DFT results

At the r²SCAN+rVV10 level, a surface F atom (bonded to Al of the adsorbate; 1.0 Å below the adsorbate-free surface's top heavy atom) beside reacted AlEt3 (split into C4H10AlF (with F from the slab, on F) and C2H5 (on Si)) on 2×1-reconstructed Si(100) slab with both atoms of every dimer singly F-terminated (adsorbed at a surface density of 0.85 × 10¹⁴ per cm²) (remark: other products may be lower) shows a F–Al bond length to the adsorbate of 1.73 Å.

At the r²SCAN+rVV10 level, an F atom (bonded to Al of the surface) of reacted CF2 (split into CF (on Al and O) and F (on Al)) on a-Al2O3 with F coverage of 7.2 nm⁻² (adsorbed at a surface density of 0.90 × 10¹⁴ per cm²) (remark: one small patch, and a learned potential made the glass; the surface is metastable, as it has a lower form; other products may be lower) shows a length of the F-Al bond to the substrate of 1.66 Å and a Δz above the uppermost heavy atom of the adsorbate-free surface of 0.4 Å.